Task: estimate the DFT-r2SCAN result for Al3Au2CuSc3 (P-62m, No. 189).
Answer: magnetization M 0.00 μB/atom

Task: estimate the r2SCAN+rVV10 result for 2H-silver nickel oxide (P6_3/mmc, No. 194).
Answer: ΔH_f -0.84 eV per atom

Task: estimate the DFT-r2SCAN result for LiGaH4 (lithium tetrahydrogallate) (I4_1/a, No. 88).
Answer: atomic volume 9.8 Å³ per atom

Task: estimate the DD-r2SCANH with spin-orbit coupling result for ScCuS2 (P3m1, No. 156).
Answer: E_g^dir − E_g (DD-r2SCANH) 0.71 eV